Calculated properties

[DFT-r2SCAN] CoSrN3 (C2/m): VB1–VB2 splitting in the spin channel of the VBM = 0.00 eV